Simulation summary

Q: What does r2SCAN+D3(BJ) give for monoclinic HgS3Zn2 (P2_1)?
A: The computed band gap is 1.3 eV.

Task: estimate the HISS result for LaPd2Au (Pmma).
Answer: computed band gap 0.0 eV